Simulation summary

According to HISS, a Ga DB (As_2O back-bonded) near Al2O3/GaAs(001) with Ga termination (0.8 Å into the GaAs from interface 1, the upper cation-terminated (001) face of GaAs against Al2O3, total charge 0, reaction: among the atoms of Ga-H + H′2, a step that breaks Al-H and H-H and forms Ga-H and H-H) (remark: one path at one site in one model; a more direct path may be much lower; a doubtful saddle; no saddle lies above both ends; not checked against measurements) has a transition-state energy relative to the isolated neutral passivated site and gas-phase H2 of 1.67 eV.

At the r2SCAN with semicore states level, an O atom (bonded to 3 In at 2.03 to 2.11 Å) (the lower in coupling of 2 such) in In-Ga-O in the amorphous phase (In:Ga at. ratio 2:1) (sample 7, generated by quenching, no defect introduced) (remark: such values missed their lab check; a learned potential made the glass) shows an oxygen-17 quadrupolar coupling C_Q of 4.26 MHz.

According to r²SCAN, the Ba–N complex (BaHf–NO) in monoclinic hafnium oxide (q = -1, 3-fold coordinated O site, host O–Hf bond lengths 2.04–2.14 Å) (remark: such values missed their lab check) has an initial-state O 1s BE shift vs. pristine bulk (one atom at 2.7 Å from the defect center, lower-valued of 2 distinct environments there) of -0.56 eV, an O 1s BE shift vs. defect-free bulk in the initial-state approximation (single atom 2.7 Å from the defect centre, higher-valued of 2 environments at this distance) of 0.26 eV, an initial-state O 1s core-level shift ΔEB with respect to the perfect crystal for the atom at 2.8 Å from the defect centre of 1.78 eV, an initial-state ΔEB(O 1s) w.r.t. perfect crystal (one atom at r = 2.9 Å from defect center, 4th highest value of 4 site types at this r) of -0.90 eV, an initial-state ΔBE(O 1s) w.r.t. perfect crystal (one atom at r = 2.9 Å from defect center, 3rd highest value of 4 site types at this r) of -0.33 eV and an initial-state ΔEB(O 1s) w.r.t. perfect crystal (one atom at r = 2.9 Å from defect center, 2nd highest value of 4 site types at this r) of -0.11 eV.

At the r2SCAN+rVV10 with HSE06 band edges level, Al on Cd's site in zinc-blende CdTe (F-43m) (with the pure elements as reservoirs) (remark: not checked against measurements) shows a ΔHf (EF = E_VBM + Eg/2) of -0.07 eV and a stable charge state q at midgap EF of 1 e.

According to optB86b-vdW on r2SCAN geometries, interstitial V in Ta4N5 (I4/m) (remark: not checked against measurements) has a solution energy of V relative to bulk V of 0.09 eV.

According to r2SCAN ΔSCF, the Al–F complex (AlHf–FO) in ordered Hf0.5Zr0.5O2 (Pc) (polar orthorhombic phase, Hf and Zr in alternate (001) planes, charge -2, on the O site with 2 Hf at 2.04 to 2.13 Å and 1 Zr at 2.17 Å, atom: Hf with 6 O at 2.01 to 2.25 Å and 1 F at 2.37 Å, 2.4 Å from the defect) (remark: such values missed their lab check, which had only other elements; the frozen core may make Hf's shifts 10 to 20% too large) has an initial-state component of the hafnium 4f XPS chemical shift, referenced to the defect-free host of -0.01 eV.

According to r²SCAN, a Zn atom (bonded to 4 O; 3.42 Å from the defect) at interstitial H (charge -1; as H on metal; nearest metals Zn at 1.6 Å, Zn at 1.9 Å, In at 2.2 Å, Zn at 3.0 Å and In at 3.4 Å) in In-Zn-O in the amorphous phase (In:Zn at. ratio 1:2) (remark: such values missed their lab check; a learned potential made the glass; usually not the lowest form at this charge) has a ⁶⁷Zn quadrupole coupling constant (C_Q) of 17.8 MHz and an EFG tensor asymmetry of 0.83.

At the LDA level, wurtzite AlN co-doped with Li (12.5% of cation sites) and P (12.5% of cation sites) (stress-free, single Al36Li6P6N48 special quasirandom structure, lowest-barrier path found without constraints for polarization reversal in 48 formula units) (remark: not checked against measurements) shows a barrier height for polarization switching of 47.9 meV per formula unit.

At the r²SCAN level, zinc-blende-type AlN alloyed with Li and P at cation fractions of 8.33% and 8.33%, respectively (σ = 0, single SQS configuration, Al40Li4P4N48) (remark: not checked against measurements) shows an energy difference from the wurtzite phase, E − E_wurtzite of -36.8 meV per formula unit.

At the transition-state theory on r2SCAN+rVV10 level, the reaction CH4(g) → CH3* + H* (dissociative adsorption; CH3 goes to the In rest atom and H to the In adatom) at an adatom and the nearest rest atom (bare In and bare In) on 2×2 In adatom structure of clean InN(0001) (slab model with a 1.30 nm² lateral cell) (remark: this method missed its lab check on barriers; the path was followed in a higher electronic state) shows a log10 of the reaction rate per free site in s⁻¹ from the gas at 1 Torr and 400 °C of -6.9, a log10 of the reaction rate per free site in s⁻¹ from the gas at 1 Torr and 550 °C of -5.0 and a log10 of the reaction rate per free site in s⁻¹ from the gas at 1 Torr and 700 °C of -3.6.

According to r2SCAN+rVV10, a free-standing rutile (P42/mnm) GeO2(110) slab with 6 cation layers (2×1 in-plane supercell, bare slab, 2 La replacing Ge plus 1 O vacancy in a 36 Å² cell, dopants in the film's middle layers) (remark: not checked against measurements) has a solution energy (taking up hexagonal La2O3 and giving off rutile GeO2) of 0.831 eV per La and a size of the change in the vacuum-level discontinuity caused by doping of 1.75 eV.

At the rev-vdW-DF2//r2SCAN+rVV10 level, initially bare rutile GeO2(110), after adsorbing 2.8 HCl per nm² (1.07 nm² cell) (remark: sensitive to the slab's thickness) shows a ΔE_vac vs. the unmodified surface (referenced to the potential deep in the slab) of -0.26 eV.